AcSn2Br7 (Pmn21) by HSE → computed least direct gap 3.30 eV
orthorhombic GdBO<sub>2</sub>F<sub>2</sub> (Cmcm) by GGA-PBE → formation energy -3.15 eV per atom
orthorhombic Ca<sub>3</sub>AlSb<sub>3</sub> (Pnma) by HSE → computed band gap 0.77 eV [lab value: band gap 0.65 eV]
trigonal Li<sub>4</sub>CaMgO<sub>4</sub> (P-3m1) by r²SCAN → density 2.77 g/cm³, energy above competing phases 43 meV/atom, cohesive energy 4.53 eV/atom
rhombohedral LiCrVTe<sub>3</sub> (R-3) by r2SCAN+rVV10 → largest atomic moment 3.36 μB, magnetisation 0.52 T, lead of parallel spins over the best other order 19 meV per magnetic atom
tetragonal CrRhTeO<sub>6</sub> (P4<sub>2</sub>nm) by r2SCAN+U → formation energy -1.50 eV per atom
monoclinic Sr<sub>4</sub>Lu<sub>6</sub>O<sub>13</sub> (P2<sub>1</sub>/m) by r2SCAN+U, at the ground state's structure → estimated depth of Eu²⁺'s 5d level below the conduction band 0.78 eV
tetragonal BeMnF<sub>4</sub> (I-4) by GGA-PBE → density 1.90 g/cm³, cohesive energy 4.78 eV/atom
AuBa2N (No. 227) by r2SCAN+rVV10 → shear modulus 20 GPa, Young's modulus 53 GPa
NaMn4HO4 (I-4) by HSE → formation energy -1.52 eV per atom
cubic AgSbKr<sub>2</sub>Cl<sub>6</sub> (Fm-3m) by HSE → computed least direct gap 1.17 eV
tetragonal SmThAs<sub>2</sub>S<sub>2</sub> (P4mm) by GGA-PBE (remark: 4f levels left out) → computed band gap 0.00 eV